First-principles data

When a tin-on-bismuth substitution (Sn_Bi) in InBiC₃N₆ [R3c] (1 in 4) is calculated with DFT (PBEsol), the net spin magnetisation per cell is 1 μ_B and the largest atomic spin magnetic moment is 0.158 μ_B.
When an antimony-on-selenium substitution (Sb_Se) (site 5 of 7) in Mo₄SSe₇ [Pm] (1 in 14) is calculated with r²SCAN+rVV10 (remark: doubtful: the moment doesn't fit the electron count, so bands are partly filled on this k-mesh), the net spin magnetisation per cell is 0.873 μ_B and the largest atomic spin magnetic moment is 0.135 μ_B.
We ran HSEsol on a neutral Sb vacancy in AlSb [P3m1] (under -0.75% of biaxial strain in the (0001) plane, 36-atom cell) (remark: doubtful) and found that its net spin magnetisation per cell is 1 μ_B.
When a silver-on-zinc substitution (Ag_Zn) (site 3 of 4) in MgZn₇O₈ [Amm2] (1 in 14) is calculated with DFT (PBEsol), the net spin magnetisation per cell is 0.997 μ_B and the largest atomic spin magnetic moment is 0.257 μ_B.
We ran r²SCAN+rVV10 on a neutral chromium vacancy (V_Cr) (4-fold site) in LiCr₃O₈ [Pnnm] (48-atom cell) (remark: not the ground state) and found that its net spin magnetisation per cell is 10 μ_B and its largest atomic spin magnetic moment is 2.283 μ_B.
We ran DFT (PBE) on a zirconium-on-scandium substitution (Zr_Sc) (site 2 of 2) in LaSc₂BiO₆ [R3] (25% Zr) and found that its net spin magnetisation per cell is 0.969 μ_B and its largest atomic spin magnetic moment is 0.135 μ_B.
We ran DFT (PBE) on a neutral zinc vacancy (V_Zn) in ZnGeP₂ [P4̄m2] (32-atom cell) (remark: doubtful: the moment doesn't fit the electron count, so bands are partly filled on this k-mesh) and found that its net spin magnetisation per cell is 0.616 μ_B and its largest atomic spin magnetic moment is 0.099 μ_B.
We ran DFT (PBE) on Pb substituting for Ga (site 1 of 2) in GaAlN2 [P3m1] (1 in 8) (remark: doubtful) and found that its net spin magnetisation per cell is 0.125 μ_B and its largest atomic spin magnetic moment is 0.026 μ_B.
We ran DFT (r2SCAN) on a niobium-on-zirconium substitution (Nb_Zr) (8-fold site) in Zr₃TiO₈ [I4̄2m] (1 in 12) and found that its net spin magnetisation per cell is 0.999 μ_B.
When a neutral O vacancy in NiO [R-3m] (28-atom cell) is calculated with DFT (PBEsol), the net spin magnetisation per cell is 0.000 μ_B and the largest atomic spin magnetic moment is 1.254 μ_B.
We ran DFT (PBE) on a neutral boron vacancy (V_B) in AlBAs₂ [P4̄m2] (32-atom cell) (remark: doubtful: the moment doesn't fit the electron count, so bands are partly filled on this k-mesh) and found that its net spin magnetisation per cell is 0.774 μ_B and its largest atomic spin magnetic moment is 0.043 μ_B.
When a neutral hafnium vacancy (V_Hf) in YHfFe₄ [F4̄3m] (24-atom cell) is calculated with DFT (PBEsol) (remark: doubtful), the net spin magnetisation per cell is 24.82 μ_B.
When a neutral Ge vacancy in GeSi5 [P3m1] (24-atom cell) is calculated with DFT (PBE) (remark: doubtful), the net spin magnetisation per cell is 0.223 μ_B and the largest atomic spin magnetic moment is 0.045 μ_B.
When a neutral molybdenum interstitial (Moᵢ) in WMo₃S₈ [Pmm2] (24-atom cell) is calculated with rev-vdW-DF2 (remark: doubtful), the net spin magnetisation per cell is 0.143 μ_B and the largest atomic spin magnetic moment is 0.059 μ_B.
We ran DFT (PBE) on neutral copper on the selenium site (Cu_Se) in LaCuOSe [P4/nmm] (32-atom cell) and found that its net spin magnetisation per cell is 1 μ_B and its largest atomic spin magnetic moment is 0.183 μ_B.
We ran DFT (PBEsol) on a neutral Al vacancy (site 2 of 2) in Ga3Al2N5 [R3m] (40-atom cell) (remark: doubtful: two programs disagree under PBEsol) and found that its net spin magnetisation per cell is 1 μ_B.
We ran DFT-LDA on a neutral aluminum vacancy (V_Al) (site 1 of 2) in Al₂B₃N₅ [R3m] (40-atom cell) (remark: doubtful: the moment doesn't fit the electron count, so bands are partly filled on this k-mesh) and found that its net spin magnetisation per cell is 1.278 μ_B and its largest atomic spin magnetic moment is 0.383 μ_B.
When a neutral arsenic vacancy (V_As) in zincblende InAs (32-atom cell) is calculated with DFT (PBE) (remark: doubtful: the moment doesn't fit the electron count, so bands are partly filled on this k-mesh), the net spin magnetisation per cell is 0.749 μ_B and the largest atomic spin magnetic moment is 0.031 μ_B.
We ran optB88-vdW on Sr substituting for La in LaRhO3 [Pnma] (25% Sr) (remark: doubtful) and found that its net spin magnetisation per cell is 0.000 μ_B and its largest atomic spin magnetic moment is 0.000 μ_B.
We ran DFT (PBE) on a phosphorus-on-sulfur substitution (P_S) in W₂SSe₃ [P3̄m1] (25% P) (remark: doubtful) and found that its net spin magnetisation per cell is 0.094 μ_B and its largest atomic spin magnetic moment is 0.056 μ_B.
When a neutral fluorine interstitial defect (Fᵢ) in rocksalt MgO (54-atom cell) is calculated with PW91, the net spin magnetisation per cell is 1 μ_B and the largest atomic spin magnetic moment is 0.560 μ_B.
We ran DFT-LDA on a neutral chlorine vacancy (V_Cl) (site 4 of 4) in HfTiCl₈ [P2] (30-atom cell) and found that its net spin magnetisation per cell is 1 μ_B and its largest atomic spin magnetic moment is 0.610 μ_B.
When Pt substituting for Na in thenardite (Na2SO4) [Fddd] (1 in 8) is calculated with DFT (PBEsol), the net spin magnetisation per cell is 0.999 μ_B and the largest atomic spin magnetic moment is 0.733 μ_B.
We ran rev-vdW-DF2 on a bismuth-on-molybdenum substitution (Bi_Mo) (site 1 of 4) in Mo₄SSeTe₆ [Pm] (1 in 8) (remark: doubtful) and found that its net spin magnetisation per cell is 0.105 μ_B and its largest atomic spin magnetic moment is 0.040 μ_B.
When a neutral titanium vacancy (V_Ti) in Cd₂TiSnO₆ [R3] (40-atom cell) is calculated with DFT (PBEsol), the net spin magnetisation per cell is 4 μ_B and the largest atomic spin magnetic moment is 0.405 μ_B.
We ran DFT (PBEsol) on a nitrogen-on-oxygen substitution (N_O) (4-fold site) in monoclinic YNbO₄ (3.12% N) and found that its net spin magnetisation per cell is 1 μ_B and its largest atomic spin magnetic moment is 0.491 μ_B.
We ran DFT (PBE) on a neutral In vacancy in ScInN2 [Pmmn] (32-atom cell) (remark: doubtful: the moment doesn't fit the electron count, so bands are partly filled on this k-mesh) and found that its net spin magnetisation per cell is 1.929 μ_B and its largest atomic spin magnetic moment is 0.152 μ_B.
We ran MS2 on a neutral hydrogen interstitial defect (Hᵢ) in WO₃ [Cmcm] (32-atom cell) and found that its net spin magnetisation per cell is 1 μ_B and its largest atomic spin magnetic moment is 0.387 μ_B.
We ran DFT (r2SCAN) on a neutral antimony vacancy (V_Sb) (site 1 of 6) in InGa₄AlSb₆ [P3m1] (36-atom cell) (remark: doubtful) and found that its net spin magnetisation per cell is 0.002 μ_B and its largest atomic spin magnetic moment is 0.000 μ_B.
We ran DFT (r2SCAN) on Br substituting for S (next to 3 Mo) in WMoS2Se2 [P3m1] (1 in 8) (remark: doubtful) and found that its net spin magnetisation per cell is 0.080 μ_B and its largest atomic spin magnetic moment is 0.024 μ_B.
We ran DFT (PBE) on a neutral Na-on-Al antisite in α-NaAlO2 [R-3m] (under +1.2% of biaxial strain in the (0001) plane (on the ordered crystal's own axes), 28-atom cell) and found that its net spin magnetisation per cell is 2 μ_B and its largest atomic spin magnetic moment is 0.141 μ_B.
When a neutral nitrogen vacancy (V_N) (site 4 of 4) in Mg₂GeSiN₄ [Pc] (32-atom cell) is calculated with DFT-LDA, the net spin magnetisation per cell is 0.999 μ_B and the largest atomic spin magnetic moment is 0.137 μ_B.